1. LiAlTiO4 in Imma: r2SCAN+U+rVV10 shear modulus G 93 GPa, elastic modulus 234 GPa
2. BaCo2(AsO4)2 in P-3: r2SCAN+U shear modulus G 16 GPa, elastic modulus 46 GPa
3. Sr2Sn in Pnma: r2SCAN+rVV10 shear modulus G 16 GPa, elastic modulus 41 GPa
4. Cs2W3O9(TeO3) in P6_3: r2SCAN+rVV10 shear modulus G 34 GPa, elastic modulus 87 GPa
5. LuCo3Be2 in P6/mmm: r²SCAN shear modulus G 70 GPa, elastic modulus 181 GPa
6. Na4Si23 in Pm-3n: r²SCAN shear modulus G 51 GPa, elastic modulus 127 GPa
7. Sc12Ni5Al in Immm: r²SCAN shear modulus G 32 GPa, elastic modulus 84 GPa
8. ZrNb4C4 in I4/m: r²SCAN shear modulus G 146 GPa, elastic modulus 361 GPa